Calculated properties

Within DFT (r2SCAN), Li10Ni2Pt3Sb5 (C2) is found to have a density of 7.61 g/cm³, an energy above competing phases of 25 meV/atom, a cohesive energy of 3.38 eV/atom and a states at Fermi level of 0.34 per eV per atom.
Within hybrid DFT (HSE06), La2AuO2F3 (C2/m) is found to have a calculated band gap of 4.89 eV.